At the r2SCAN + Landauer transport level, Ag at the (11-24)[1-100] symmetric tilt boundary in hexagonal close-packed Ru (Ru-site substitution, solute areal density 3.1 nm⁻²) (remark: this method missed its lab check on pure metals' clean boundaries; may not be converged) shows a specific resistance added to the clean boundary's of -0.061 fΩ m², a specific resistance of 0.682 fΩ m², a mean electron reflection probability of 54.6 % and a Landauer conductance per area of 0.8004 ×10¹⁵ S/m².